First-principles data

We ran DFT-PBEsol on a neutral strontium monovacancy in HfO6PtSr2 [#12] (30-atom supercell, elemental reference states) (remark: doubtful) and found that its E_form is 7.37 eV.
We ran DFT-PBEsol on a neutral hafnium monovacancy in a sheet of Ag2Cl6Hf (36-atom supercell, elemental reference states) and found that its E_form is 9.39 eV.
When a neutral copper monovacancy in a sheet of Cl6Cu2Mo (36-atom supercell, elemental reference states) is calculated with WC (remark: doubtful: it includes the strain energy of another functional's geometry), the E_form is -0.08 eV.
We ran PET-MAD-S 1.6 (machine-learned potential) on a neutral scandium antisite on the magnesium site (site 2 of 2) in Mg3Pt12Sc [#123] (32-atom supercell, elemental reference states) and found that its E_form is -2.03 eV.
We ran DFT-r2SCAN on a neutral tin monovacancy (site 2 of 3) in AsAu3Ba2Sn4 [#115] (30-atom supercell, elemental reference states) (remark: doubtful) and found that its E_form is 0.97 eV.
When a neutral gallium monovacancy in Ag7Ga2Mg3 [#139] (24-atom supercell, elemental reference states) is calculated with DFT-PBEsol, the E_form is 1.18 eV.
When neutral hydrogen at an interstitial site in BPd6SiSr2 [#12] (30-atom supercell, elemental reference states) is calculated with DFT-HSE06 (remark: doubtful: it includes the strain energy of another functional's geometry), the E_form is 0.14 eV.
We ran DFT (LDA) on a neutral sulfur monovacancy (site 2 of 6) in Cd4HgS6Zn [#156] (36-atom supercell, elemental reference states) (remark: doubtful: it includes the strain energy of another functional's geometry) and found that its E_form is 3.34 eV.
We ran DFT-HSE06 on a neutral calcium antisite on the iridium site in CaIr2Nb2 [#139] (25-atom supercell, elemental reference states) (remark: doubtful: it includes the strain energy of another functional's geometry) and found that its E_form is 6.23 eV.
When a neutral Zr vacancy (site 2 of 2) in Zr4TiIn5 [P4/mmm] (40-atom cell, from the pure elements) is calculated with DFT-PBEsol, the E_form is 1.52 eV.
We ran DFT-PBEsol on neutral helium at an interstitial site in CrF5K2O [#15] (36-atom supercell, elemental reference states) and found that its E_form is 0.32 eV.
When neutral hydrogen at an interstitial site in Fe4MgMo [#216] (24-atom supercell, elemental reference states) is calculated with r²SCAN+rVV10 (remark: doubtful: it includes the strain energy of another functional's geometry), the E_form is 0.15 eV.
When a neutral tellurium monovacancy (6-fold site) in La4Te7 [#35] (supercell of 33 atoms, under lanthanum-rich conditions) is calculated with r²SCAN+D3(BJ)-ATM (remark: doubtful: it includes the strain energy of another functional's geometry), the E_form is -1.10 eV.
When a neutral Au vacancy (next to 3 Ca, 1 Ga and 5 Mg) in Ca2Mg3Au2Ga [Cm] (48-atom cell, from the pure elements) is calculated with r²SCAN+SOC (remark: doubtful: it includes the strain energy of another functional's geometry), the E_form is 2.34 eV.
When neutral nitrogen at an interstitial site in Ir4SrZn8 [#12] (26-atom supercell, elemental reference states) is calculated with PET-OMat-S (machine-learned potential), the E_form is 1.48 eV.
When a neutral selenium monovacancy (next to 1 Cd, 1 Mg and 2 Zn) in CdMgSe3Zn [#8] (36-atom supercell, elemental reference states) is calculated with MACE-MPA-0 (machine-learned potential), the E_form is 3.25 eV.
We ran PET-OMAD-S (machine-learned potential) on a neutral Ta vacancy in TaRu3B [Pm-3m] (35-atom cell, from the pure elements) and found that its E_form is 4.50 eV.
When a neutral copper monovacancy (site 1 of 3) in Ba2Cu4Sb3Sn [#115] (30-atom supercell, elemental reference states) is calculated with r²SCAN+SOC (remark: doubtful: it includes the strain energy of another functional's geometry), the E_form is 0.18 eV.
We ran MACE-MPA-0 (machine-learned potential) on neutral copper at an interstitial site in F3Lu [#221] (supercell of 32 atoms, under lutetium-rich conditions) and found that its E_form is 3.05 eV.
We ran BLYP on a neutral tungsten monovacancy (next to 5 Ge and 5 Si) in GeSiW [#107] (36-atom supercell, elemental reference states) (remark: doubtful: it includes the strain energy of another functional's geometry) and found that its E_form is 1.31 eV.
We ran DFT-PBEsol on a neutral aluminum antisite on the yttrium site in Al2Pt4ScY [#187] (32-atom supercell, elemental reference states) and found that its E_form is 1.58 eV.
We ran DFT (LDA) on a neutral nitrogen monovacancy (4-fold site) in CaH6N3Rb [#15] (44-atom supercell, elemental reference states) (remark: doubtful: it includes the strain energy of another functional's geometry) and found that its E_form is 2.73 eV.
We ran OFR2 on a neutral tantalum monovacancy (site 3 of 3) in HfN6Ta3 [#11] (40-atom supercell, elemental reference states) (remark: doubtful: it includes the strain energy of another functional's geometry) and found that its E_form is 6.67 eV.
We ran DFT (LDA) on a neutral arsenic monovacancy in AgAsGeO5 [#15] (32-atom supercell, elemental reference states) (remark: doubtful: it includes the strain energy of another functional's geometry) and found that its E_form is 6.62 eV.